{"compound": "Sn on In's site with added H near the interface of amorphous Al2O3 on amorphous In3GaZn2O8", "system": "0.0 Å into the amorphous Al2O3 from interface 1", "method": "hybrid DFT (HSE06)", "remark": "one site in one model; not checked against measurements", "binding energy with respect to atomic H (positive = exothermic binding), q = +1 → +1 [eV]": 1.67, "E_b(H) at E_F = E_V of a-In3GaZn2O8 (vs. free H atom, E_b > 0 means bound) [eV]": 5.16, "energy required to remove the H atom to a free atom, with the Fermi level at midgap of amorphous In3GaZn2O8 [eV]": 4.03, "binding energy of H relative to a free H atom (positive if bound), Fermi level at the CBM of amorphous In3GaZn2O8 [eV]": 2.90}
{"compound": "cyclo[C(CH3)(SiH2)CHCHCHCH] ring adsorbed on Si-terminated PtSi(011) (b < a < c setting)", "method": "rev-vdW-DF2", "Bader charge on the adsorbate (net) [e]": -0.70, "adsorption-induced work function change at a coverage of one adsorbate per 1.58 nm² [eV]": -0.42, "highest unscaled harmonic adsorbate frequency ω_max [1/cm]": 3102}
{"compound": "interstitial O near the interface of amorphous HfO2 on amorphous InGaZn4O7", "system": "0.5 Å into the amorphous InGaZn4O7 from interface 1, bonded to 1 Ga + 1 Hf + 1 O at charge 0, bonded to 1 Ga + 1 Hf + 2 Zn at charge -2", "method": "HISS", "remark": "one site in one model; shallow levels aren't counted", "preferred charge state for a Fermi level at the valence band top of amorphous InGaZn4O7 [e]": 0.00, "defect charge state with the Fermi level at the conduction band edge of amorphous InGaZn4O7 [e]": -2}
{"compound": "3C-SiC", "space_group": "#216", "system": "hydrogen-vacancy pair (H_i–Va_Si), 3C polytype, charge -1, spin 1, about C3v symmetry, nucleus: Si with 4 C at 1.83 to 1.91 Å, 1.83 Å from the atom with the most spin, mean of 6 alike", "method": "PBEsol on HSE06 geometries", "remark": "the isotropic part lacks core polarization", "Fermi-contact hyperfine coupling a for silicon-29 [MHz]": 8.05, "²⁹Si anisotropic hyperfine parameter b (with A∥ = a + 2b) [MHz]": -0.42}
{"compound": "corundum (Al2O3)", "system": "carbon substitutional on oxygen (C_O), lowest formation energy configuration for each q", "method": "hybrid DFT (HSE06)", "remark": "not checked against measurements", "relaxation volume at charge -1, Fermi level at the top of the valence band [Å³]": 7.0, "ΔV_rel (q = -1, E_F = E_C) [Å³]": -1.3}
{"compound": "perovskite cell of 8 SrHfO3 units with 4 of its strontium atoms replaced by calcium", "system": "single SQS, zero stress, space group Pm, pseudocubic axes a ≤ b ≤ c", "method": "DFT (PBEsol)", "remark": "the same calculation in r2SCAN+rVV10 missed its lab check; the perovskite cell's tilts and polarity may come from its cation order; the cell is polar, so this may be a frozen ferroelectric's response", "frequency of the soft mode polarized along a [1/cm]": 178, "soft phonon frequency for polarization along b [1/cm]": 155, "soft-mode wavenumber along c [1/cm]": 185, "soft-mode fraction of the ionic dielectric constant along a": 0.10, "Δε_soft/ε_ion along b": 0.11, "soft-mode fraction of the ionic dielectric tensor component ε_ion,cc": 0.10}
{"compound": "amorphous Ga2O3", "system": "Ga atom (bonded to 4 O; 3.84 Å from the defect) at an O vacancy (charge 0; the missing O was bonded to 3 Ga; nearest metals Ga at 1.3 Å, Ga at 1.8 Å, Ga at 1.9 Å, Ga at 3.2 Å and Ga at 3.4 Å)", "method": "LAK on r2SCAN geometries", "remark": "such values missed their lab check; a learned potential made the glass; includes a lasting rearrangement of the glass", "C_Q(⁷¹Ga) [MHz]": -8.9}
{"compound": "electron-induced cleavage of a free WCl3(OH) molecule into neutral WCl3, the OH⁺ fragment ion and 2 outgoing electrons", "method": "B2GP-PLYP-D3(BJ)//ωB97X-D3(BJ)", "remark": "not checked against measurements", "reaction threshold energy from thermochemistry at 0 K [eV]": 17.16}
{"compound": "fcc Ca", "system": "r²SCAN geometry", "method": "hybrid DFT (HSE06)", "ballistic conductance per unit area across the (001) plane [×10¹⁵ S/m²]": 0.602, "ballistic conductance per unit area across the (110) plane [×10¹⁵ S/m²]": 0.574, "ballistic conductance per unit area across the (111) plane [×10¹⁵ S/m²]": 0.567}
{"compound": "electron-impact cracking of AlH3(CO) gas to AlH3⁺ + CO + 2e⁻", "method": "ωB97M-V//ωB97X-D3(BJ)", "remark": "not checked against measurements", "reaction threshold energy from thermochemistry at 0 K [eV]": 10.77}
{"compound": "complex of TaH(CH3)2Cl2 with AlH2(CH3) formed when Ta(CH3)3Cl2 and AlH3 exchange ligands in the gas phase", "system": "spin-zero state", "method": "ωB97M-V//ωB97X-D3(BJ)", "remark": "not checked against measurements", "enthalpy at 298 K with respect to the infinitely separated reactants [kJ/mol]": -113.4}
{"compound": "wurtzite ZnO", "space_group": "P63mc", "system": "F on O's site next to N on O's site, charge 0, atom: F with 4 Zn at 2.11 to 2.32 Å, part of the defect", "method": "r2SCAN ΔSCF", "remark": "such values missed their lab check, which had only other elements", "F 1s BE shift referenced to the fluorine-on-oxygen defect with charge +1 [eV]": -0.51, "F 1s initial-state CLS vs. F_O (q = +1) [eV]": -0.50, "final-state component of the F 1s CLS (vs. F_O with q = +1) [eV]": -0.01}
{"compound": "amorphous InGaZnO4", "system": "O atom (neighbours Ga at 1.86 Å (which has 4 O), Zn at 1.92 Å (4 O), In at 2.15 Å (5 O), Zn at 2.38 Å (5 O)), non-defective cell, melt-quench realization 7, spectrum broadened by 1 eV, photon energies calibrated using the experimental ZnO peak", "method": "r2SCAN with half a core hole", "remark": "not checked against measurements; a learned potential made the glass", "O K-edge XAS peak cross-section (1st of 2 peaks) [Mb]": 1.06, "O K-edge XAS peak cross-section (peak 2 of 2) [Mb]": 1.29}
{"compound": "gaseous FeBr2(CO)4", "system": "name: dibromotetracarbonyliron", "method": "ωB97X-D3(BJ)", "zero point energy (ZPE) [eV]": 0.994}
{"compound": "amorphous In-Ga-Zn oxide (In:Ga:Zn = 1:1:2)", "system": "O atom (bonded to 1 In and 2 Zn; to 1 In and 3 Zn without the defect; 3.20 Å from the defect) at interstitial H (charge -1; as a hydroxyl; nearest metals Zn at 2.4 Å, Zn at 2.5 Å, Zn at 2.6 Å, In at 2.8 Å and Zn at 3.1 Å)", "method": "DFT (r2SCAN)", "remark": "not checked against measurements; a learned potential made the glass; it may ionize in a larger cell; metals trap two of the electrons, and in HSE06 such forms are almost never as stable as charge +1; without the cell's charged background, about 0.2 eV higher per unit of positive charge; with the core hole its sign may differ", "O 1s XPS binding energy shift (initial-state approximation) referenced to the mean of all O sites in the defect-free film [eV]": -1.00, "defect-induced initial-state shift in the O 1s binding energy of the same atom [eV]": -0.75}
{"compound": "O⁻ formation from gas-phase BO by electron attachment with loss of atomic B", "method": "ωB97M-V//ωB97X-D3(BJ)", "remark": "not checked against measurements", "reaction threshold energy from thermochemistry at 0 K [eV]": 6.79}